Compound  Space group  Case  Functional  Remark  Result
diamond cubic Si  Fd-3m  Pt on Si's site next to Sn on Si's site, charge -1, spin 1/2, about C1 symmetry, nucleus: Pt with 3 Si at 2.31 Å and 1 Sn at 2.56 Å, part of the defect and with the most spin  HSE06  sensitive to the k-mesh  N↑ − N↓ in the atom's Voronoi cell 0.232 electrons; PAW-sphere s spin population of the atom -0.001 electrons; integrated p spin density inside the atomic PAW sphere 0.027 electrons; atomic d spin population ρd (PAW sphere) 0.070 electrons
gallium aluminum antimonide GaAlSb2  No. 115  Br_Sb center, atomically ordered alloy  r2SCAN+rVV10 with HSE06 band edges  spin-orbit coupling matters here, and is left out; a charge may not be stable  (+/2+) level relative to the valence band maximum 0.78 eV; (+/2+) level's depth below the conduction band minimum 0.31 eV; (0/+) level relative to the valence band maximum 0.84 eV; donor ionization energy (0/+) 0.25 eV
α-cristobalite SiO2(101) with 4.9 single silanols per nm²  -  Ge atom (in C6H18Cl2GeSbSi2; bonded to 2 Cl and Sb, and to O of the surface) of the adsorbed product of the step O-GeCl3* + Sb(SiMe3)3 → O-GeCl2(Sb(SiMe3)2)* + SiMe3Cl (earlier: GeCl4 binds at O-H and loses Cl as HCl), coverage 0.61 per nm²  r2SCAN+rVV10  the product may have lower forms  minimum Ge–Cl bond length 2.18 angstrom; d_max(Ge–Cl) 2.20 angstrom; interatomic distance between bonded Ge and Sb atoms 2.59 angstrom; r(Ge_ads–O_surf) 1.78 angstrom; height above the topmost non-hydrogen atom of the adsorbate-free surface 1.3 angstrom
As_S-doped HfS2 (P-3m1) at 2.08% site fraction, 6.2×10²⁰ As/cm³  -  bulk layered material, ordered neutral dopants, lattice constants fixed at pristine r2SCAN+rVV10 values, SOC neglected  r2SCAN on r2SCAN+rVV10 geometries  not checked against measurements; the valence band edge is ill-defined  computed mean energy of the second-lowest minority-spin As p level in the gap (above the valence band edge) 0.63 eV; computed bottom of the second-lowest minority-spin As p level in the gap (above the valence band edge) 0.56 eV; computed top of the second-lowest minority-spin As p level in the gap (above the valence band edge) 0.69 eV; filling of the second-lowest minority-spin As p level in the gap 0.0 %; share on As of the second-lowest minority-spin As p level in the gap 33 %
α-Al2O3  R-3c  C on O's site next to Mg on Al's site, charge 0, spin 1/2, about C1 symmetry, nucleus: Al with 6 O at 1.83 to 1.98 Å, 2.88 Å from the atom with the most spin  DD-PBE0 on HSE06 geometries  the sign means little, as η is near 1  e²qQ/h of ²⁷Al 3.78 MHz
anatase TiO2 co-doped with 1 La and 1 P on Ti sites per 16 formula units  -  energetically most favorable arrangement found, stress-free cell (P1), referred to ideal anatase axes with a ≤ b, mechanically clamped single-domain response at 0 K  r2SCAN+rVV10 with PBEsol's Born charges and ε∞  this method missed its lab check; the cell is polar, so this may be a frozen ferroelectric's response  b-axis large-signal dielectric constant κ for a ±1 MV/cm field swing 50.4; induced polarisation along the b axis at 1 MV/cm, in the stiffer sense 4.12 μC/cm2; volumetric capacitive energy density at 1 MV cm⁻¹ along b, for the field sign giving the smaller induced polarization 2.03 J/cm³; b-axis polarisation at 1 MV/cm relative to zero field (softer sense) 4.62 μC/cm2; energy stored per unit volume in a 1 MV/cm field along the softer of the ±b directions 2.35 J/cm³
tetragonal (P42/nmc) ZrO2 with La on 6.25% of the cation sites and Cl on 3.12% of the anion sites  -  stress-free, one quasi-random Zr30La2O62Cl2 cell  r2SCAN+rVV10  the tetragonal cell is distorted, and is tetragonal only on average  cell volume normalized per cation site 35.35 Å^3
a shorted capacitor of polar (Pca21) Hf0.5Zr0.5O2 (001) between Mo(110) electrodes  -  8 cation planes thick, ordered alloy, bcc Mo strained to fit the film, abrupt single-domain model, polarization counted from cubic fluorite, with Sc in place of all the outermost cations and 1/2 O removed for each outermost cation at its top interface, polarized away from the top interface  PBEsol on r2SCAN+rVV10 geometries  not checked against measurements  ΔΦBn (top interface, vs. stoichiometric interface) 0.92 eV
a-Hf2Si2O5N2  -  reaction Si-O + H2 → Si-H + H-O of one molecule with one Si-O bond, one scissile bond of 1.64 Å, chosen for a low-energy TS, Si under attack linked to 3 O and 1 N, leaving-group O linked to 1 Si and 2 Hf at 90° and 138° to the scissile bond  r2SCAN+rVV10  barely checked against measurements; a learned potential made the glass; other bonds change too; probably about 0.2 eV too low, to judge by coupled cluster on molecules; the search is unsure in glasses with a metal; the attacked bond doesn't fully break  TS energy (relative to the isolated molecule and bare glass) 1.42 eV; activation energy relative to the molecule's lowest-energy state next to the bond 1.43 eV
a-WO3  -  reaction W-O + H2 → W-H + H-O of one molecule with one W-O bond, at one 1.7 Å bond picked for a low product, with the attacked W bonded to 4 O, and the leaving O to 1 W  transition-state theory on r2SCAN+rVV10  not checked against measurements; a learned potential made the glass; its cells are open ones, with large voids; reducing the cations instead may be far more favourable; the attacked bond doesn't fully break; no tunnelling or back reaction  log10(A/s⁻¹) at 25 °C (ZPE term included in A) 11.6; log10(A/s⁻¹) at 400 °C (ZPE term included in A) 11.4; log10(A/s⁻¹) at 900 °C (ZPE term included in A) 11.2
amorphous indium-zinc oxide (1:1 In:Zn)  -  O atom (bonded to 3 In and 2 Zn; 3.31 Å from the defect) at an O vacancy holding one H (charge +1; as H on metal; the missing O was bonded to 3 In; nearest metals In at 1.9 Å, In at 2.3 Å, In at 2.6 Å, Zn at 3.3 Å and Zn at 3.3 Å)  r2SCAN  such values missed their lab check; a learned potential made the glass; includes a lasting rearrangement of the glass; the sign means little, as η is near 1  nuclear quadrupole coupling constant C_Q of ¹⁷O -0.91 MHz; asymmetry parameter of the nuclear quadrupole interaction 0.93
Mo(NH3)(PF3)4* dissociation to Mo(NH2)(PF3)4* and H* on the Mo/N termination of β-Mo2N(001)  -  -  rev-vdW-DF2  this method missed its lab check  forward activation barrier from the adsorbed reactant 0.66 eV
oxalic acid etching of the Zn-O bond of the Zn(OH)(H2O)2-OZn(OH)(H2O)2 cluster (model of an In, Ga, Zn or Sn oxide, e.g. IGZO or ITO) in water  -  3 added explicit waters, c(etchant) = 1 mol/L, via initial addition of the new group to the metal  ωB97M-V/SMD//B3LYP-D4  this method missed its lab check; the change with temperature is unreliable; the metal has fewer neighbors than in many solids, so may react far more easily than its film; the metal may hold too few waters; ωB97M-V's barriers on metals are below measured ones; forms with a further bridge, which can be much lower, were left out  Δ‡G at 80 °C (greatest increase from the reactants or any preceding local minimum) 39.6 kJ/mol; log10 of the reaction rate per bond in 1/s from the Eyring equation at 80 °C with 1 M etchant 7.0
bilayer GaSe (parallel, AbbA BccB stacking)  -  vertical pressure Pz = 8 GPa, site labels in bottom-up order, uppercase anions  HSE06 on r2SCAN+rVV10 geometries  not checked against measurements  difference in mean electrostatic potential at the atomic sites (upper layer minus lower) -53.2 mV
tetragonal STO  -  Rh_Ti center, charge 0, spin 1/2, about C1 symmetry, nucleus: O with 2 Ti at 1.93 to 1.98 Å and 2 Sr at 2.64 to 2.68 Å, 4.26 Å from the atom with the most spin  HSE06  some of the distortion may be the host's own  a_iso(¹⁷O) -1.15 MHz; electron–nuclear dipolar coupling constant T for ¹⁷O (A∥ = A_iso + 2T) -1.14 MHz; ¹⁷O nuclear quadrupole coupling e²Qq/h -1.28 MHz; nuclear quadrupole coupling asymmetry η 0.04; N↑ − N↓ in the atom's Voronoi cell 0.006 electrons; integrated p spin density inside the atomic PAW sphere 0.005 electrons
a-Si2N2O (1.7 NH2 nm⁻², 3.4 OH nm⁻², 3.4 NH nm⁻²)  -  etch step (*NH)2(*O)SiF + HF(g) + HF(g) → (*NH)(*O)SiF2 + *NH2 + HF(g) (HF breaking the Si-N back bond, with a second HF as the proton's relay), Si–F = 1.59 Å, Si–O = 1.64 Å and Si–N = 1.69/1.71 Å at the reacting Si before scission of its 1.71 Å bond, 1.18 nm² supercell  r2SCAN+rVV10  not checked against measurements; a proton is already shared or passed in the adsorbed state; one patch of a glass that a learned potential made; one site of one small amorphous model; the surface is metastable, as it has a lower form  ΔE_ads of the co-adsorbed reactant pair (negative if favorable) -1.73 eV